Simulation summary

Crystal; Theory; Remark; Schottky barrier height for electrons [eV]; Schottky barrier height for holes [eV]
P6_3/mmc K3P(10-10) covered by I-4 Ti3Ge(101); r2SCAN+rVV10 with HSE06 band edges; this method failed a lab check: a barrier's change between two metals on one substrate; 0.03; 0.84